First-principles data

| Compound | Symmetry | Case | Functional | Remark | Result |
|---|---|---|---|---|---|
| In2 N1 Ti6 | - | (111)-cut slab, thickness ≈ 10 Å, indices referred to the ordered cell, Sc substituted for the outermost In | DFT-r2SCAN | doubtful | work function 3.88 eV |
| Cu1 Ta5 W4 | P4/mmm, #123 | (110) surface plane, 4.5 Å thick | DFT-PBEsol | - | surface energy 2.93 J/m2 |
| Cu3 Sn1 | P6_3/mmc, #194 | (0001) surface plane, 6.4 Å thick | DFT-PBEsol | - | surface energy 1.15 J/m2 |
| ordered Ge0.25Si0.75 | Pm, #6 | Bi-for-Ge substitution (next to 3 Ge and 1 Si), substitution level 1/8 | DFT-HSE06 | doubtful: it includes the strain energy of another functional's geometry | substitution energy 1.72 eV |
| Gd1 Pd2 Si3 | P6/mmm, #191 | - | DFT-r2SCAN | - | volume 16.4 Å³/atom |
| Nb1 Pd1 Ti1 Zn1 | P4mm, #99 | - | DFT-PBEsol | - | bulk modulus 160 GPa |
| Ti3Ta2Ru4Co | P4mm | (110) surface, 8.6 Å film | HISS | - | calculated band gap 0.00 eV |
| Cu6 Mg1 O8 | Fm-3m, #225 | neutral antisite Mg on the Cu sublattice, relative to the pure elements, supercell of 30 atoms | DFT (LDA) | doubtful: it includes the strain energy of another functional's geometry | formation energy -2.97 eV |
| Ca6 F1 N1 Si2 | Fm-3m, #225 | - | DFT-r2SCAN | - | formation energy -1.24 eV/atom |
| Sr3Sc4O9 | R3 | Hg substituting for Sc (site 2 of 4), 1 in 8 | DFT-r2SCAN | - | net spin moment of the cell 1 μB; largest spin moment on one atom 0.162 μB |
| Ba1 Ca2 Mg1 O8 Si1 Sn1 | P3, #143 | - | DFT-PBEsol | doubtful: the cell and its end members may not have kept one structure | energy of mixing from BaCa2MgSi2O8 and BaCa2MgSn2O8 in the P-3 structure 27.38 meV/atom |
| Ba2 Ga1 Sn6 | Fm-3m, #225 | (110) surface plane, 7.2 Å thick | DFT-r2SCAN | doubtful | density of states within about 0.2 eV of the Fermi level 0.528 states/eV per atom |